{"formula": "Sr3IrGe3", "sg": "No. 63", "xc": "DFT-r2SCAN", "states at the Fermi level per eV per atom of its element (Sr 4d)": 0.31, "states at the Fermi level per eV per atom of its element (Ir 5d)": 0.70, "states at the Fermi level per eV per atom of its element (Ge 4s)": 0.017, "states at the Fermi level per eV per atom of its element (Ge 4p)": 0.42}
{"formula": "AuAsTe2", "sg": "No. 123", "xc": "r2SCAN+rVV10", "states at the Fermi level per eV per atom of its element (Au 5d)": 0.18, "states at the Fermi level per eV per atom of its element (As 4s)": 0.036, "states at the Fermi level per eV per atom of its element (As 4p)": 0.49, "states at the Fermi level per eV per atom of its element (Te 5s)": 0.038, "states at the Fermi level per eV per atom of its element (Te 5p)": 0.43}
{"formula": "Ba3LaRh2O9", "sg": "No. 164", "xc": "DFT-r2SCAN", "states at the Fermi level per eV per atom of its element (Ba 5d)": 0.074, "states at the Fermi level per eV per atom of its element (La 5d)": 0.033, "states at the Fermi level per eV per atom of its element (La 4f)": 0.022, "states at the Fermi level per eV per atom of its element (Rh 4d)": 1.29, "states at the Fermi level per eV per atom of its element (O 2p)": 0.22}
{"formula": "Y2ZnTe", "sg": "No. 63", "xc": "r2SCAN+rVV10", "states at the Fermi level per eV per atom of its element (Y 4d)": 1.02, "states at the Fermi level per eV per atom of its element (Zn 3d)": 0.017, "states at the Fermi level per eV per atom of its element (Te 5s)": 0.007, "states at the Fermi level per eV per atom of its element (Te 5p)": 0.081}
{"formula": "Sr3AgZn3", "sg": "No. 12", "xc": "DFT-r2SCAN", "states at the Fermi level per eV per atom of its element (Sr 4d)": 0.90, "states at the Fermi level per eV per atom of its element (Ag 4d)": 0.032, "states at the Fermi level per eV per atom of its element (Zn 3d)": 0.005}
{"formula": "Ba2Pd12P7", "sg": "P-3", "xc": "DFT-r2SCAN", "states at the Fermi level per eV per atom of its element (Ba 5d)": 0.48, "states at the Fermi level per eV per atom of its element (Pd 4d)": 0.47, "states at the Fermi level per eV per atom of its element (P 3p)": 0.64}
{"formula": "TaCo4Pd", "sg": "No. 216", "xc": "DFT-r2SCAN", "states at the Fermi level per eV per atom of its element (Ta 5d)": 0.76, "states at the Fermi level per eV per atom of its element (Co 3d)": 1.18, "states at the Fermi level per eV per atom of its element (Pd 4d)": 0.38}
{"formula": "CeEuCo4Si4", "sg": "P4/mmm", "xc": "DFT-r2SCAN", "states at the Fermi level per eV per atom of its element (Ce 5d)": 0.78, "states at the Fermi level per eV per atom of its element (Ce 4f)": 0.39, "states at the Fermi level per eV per atom of its element (Eu 5d)": 0.40, "states at the Fermi level per eV per atom of its element (Eu 4f)": 0.74, "states at the Fermi level per eV per atom of its element (Co 3d)": 0.61, "states at the Fermi level per eV per atom of its element (Si 3p)": 0.28}
{"formula": "Mn6Co5Pt", "sg": "No. 71", "xc": "DFT-r2SCAN", "states at the Fermi level per eV per atom of its element (Mn 3d)": 0.62, "states at the Fermi level per eV per atom of its element (Co 3d)": 0.74, "states at the Fermi level per eV per atom of its element (Pt 5d)": 0.35}
{"formula": "MnNi8Al2", "sg": "C2/m", "xc": "DFT-r2SCAN", "states at the Fermi level per eV per atom of its element (Mn 3d)": 0.31, "states at the Fermi level per eV per atom of its element (Ni 3d)": 0.70, "states at the Fermi level per eV per atom of its element (Al 3p)": 0.23}
{"formula": "Ag2Au5", "sg": "C2/c", "xc": "DFT-r2SCAN", "states at the Fermi level per eV per atom of its element (Ag 4d)": 0.049, "states at the Fermi level per eV per atom of its element (Au 5d)": 0.079}
{"formula": "La2Mg4FeRh", "sg": "Amm2", "xc": "DFT-r2SCAN", "states at the Fermi level per eV per atom of its element (La 5d)": 0.85, "states at the Fermi level per eV per atom of its element (La 4f)": 0.091, "states at the Fermi level per eV per atom of its element (Fe 3d)": 0.92, "states at the Fermi level per eV per atom of its element (Rh 4d)": 0.34}
{"formula": "HfAl8", "sg": "No. 139", "xc": "DFT-r2SCAN", "states at the Fermi level per eV per atom of its element (Hf 5d)": 0.97, "states at the Fermi level per eV per atom of its element (Al 3p)": 0.27}
{"formula": "La3Cu3Ga8", "sg": "No. 71", "xc": "DFT-r2SCAN", "states at the Fermi level per eV per atom of its element (La 5d)": 0.35, "states at the Fermi level per eV per atom of its element (La 4f)": 0.058, "states at the Fermi level per eV per atom of its element (Cu 3d)": 0.074, "states at the Fermi level per eV per atom of its element (Ga 4s)": 0.036, "states at the Fermi level per eV per atom of its element (Ga 4p)": 0.13}
{"formula": "La2Ag6Al9", "sg": "No. 191", "xc": "DFT-r2SCAN", "states at the Fermi level per eV per atom of its element (La 5d)": 0.52, "states at the Fermi level per eV per atom of its element (La 4f)": 0.078, "states at the Fermi level per eV per atom of its element (Ag 4d)": 0.046, "states at the Fermi level per eV per atom of its element (Al 3p)": 0.29}
{"formula": "Ca2Pd4Sn3", "sg": "No. 64", "xc": "DFT-r2SCAN", "states at the Fermi level per eV per atom of its element (Ca 3d)": 0.29, "states at the Fermi level per eV per atom of its element (Pd 4d)": 0.22, "states at the Fermi level per eV per atom of its element (Sn 5s)": 0.065, "states at the Fermi level per eV per atom of its element (Sn 5p)": 0.48}
{"formula": "CaRuIrP2", "sg": "P3221", "xc": "DFT-r2SCAN", "states at the Fermi level per eV per atom of its element (Ca 3d)": 0.23, "states at the Fermi level per eV per atom of its element (Ru 4d)": 0.45, "states at the Fermi level per eV per atom of its element (Ir 5d)": 0.32, "states at the Fermi level per eV per atom of its element (P 3p)": 0.21}
{"formula": "In2Sn2Bi", "sg": "No. 164", "xc": "r2SCAN+rVV10", "states at the Fermi level per eV per atom of its element (In 5s)": 0.15, "states at the Fermi level per eV per atom of its element (In 5p)": 0.30, "states at the Fermi level per eV per atom of its element (Sn 5s)": 0.081, "states at the Fermi level per eV per atom of its element (Sn 5p)": 0.45, "states at the Fermi level per eV per atom of its element (Bi 6s)": 0.024, "states at the Fermi level per eV per atom of its element (Bi 6p)": 0.53}
{"formula": "Ta4CrMn3", "sg": "No. 123", "xc": "DFT-r2SCAN", "states at the Fermi level per eV per atom of its element (Ta 5d)": 0.14, "states at the Fermi level per eV per atom of its element (Cr 3d)": 0.63, "states at the Fermi level per eV per atom of its element (Mn 3d)": 0.26}
{"formula": "Sm2Ru3Ge5", "sg": "Ibam", "xc": "DFT-r2SCAN", "states at the Fermi level per eV per atom of its element (Sm 5d)": 0.14, "states at the Fermi level per eV per atom of its element (Ru 4d)": 0.22, "states at the Fermi level per eV per atom of its element (Ge 4s)": 0.010, "states at the Fermi level per eV per atom of its element (Ge 4p)": 0.087}
{"formula": "cubic Laves phase GdFe2", "xc": "DFT-r2SCAN", "states at the Fermi level per eV per atom of its element (Gd 5d)": 0.45, "states at the Fermi level per eV per atom of its element (Gd 4f)": 0.009, "states at the Fermi level per eV per atom of its element (Fe 3d)": 0.66}
{"formula": "CrB-type MnB", "xc": "DFT-r2SCAN", "states at the Fermi level per eV per atom of its element (Mn 3d)": 0.52, "states at the Fermi level per eV per atom of its element (B 2p)": 0.078}
{"formula": "ZrNb2B6", "sg": "No. 191", "xc": "DFT-r2SCAN", "states at the Fermi level per eV per atom of its element (Zr 4d)": 0.32, "states at the Fermi level per eV per atom of its element (Nb 4d)": 0.69, "states at the Fermi level per eV per atom of its element (B 2p)": 0.086}
{"formula": "Mg2TaIr3", "sg": "No. 65", "xc": "DFT-r2SCAN", "states at the Fermi level per eV per atom of its element (Ta 5d)": 0.13, "states at the Fermi level per eV per atom of its element (Ir 5d)": 0.24}